DFT results

* a-Si0.88B0.12Ox: r2SCAN+rVV10 (remark: a learned potential made the glass; the cells have voids) electronic dielectric constant 2.09, static dielectric constant 3.59
* amorphous Bi63Nb25Al12 oxide: r2SCAN+rVV10 (remark: a learned potential made the glass) electronic dielectric constant 4.75, static dielectric constant 28.6
* a-Si0.8Na0.15Zn0.05Ox: r2SCAN+rVV10 (remark: a learned potential made the glass) electronic dielectric constant 2.23, static dielectric constant 5.19
* amorphous Ge30Te38Se32: r2SCAN+rVV10 (remark: a learned potential made the glass) electronic dielectric constant 10.6, static dielectric constant 17.5